r2SCAN+rVV10 run on Ca8Bi5As in I-4 finished: partial DOS of Ca 3d states at E_F per eV and Ca atom = 0.28, partial DOS of Bi 6s states at E_F per eV and Bi atom = 0.006, partial DOS of Bi 6p states at E_F per eV and Bi atom = 1.16, partial DOS of As 4s states at E_F per eV and As atom = 0.005, partial DOS of As 4p states at E_F per eV and As atom = 0.32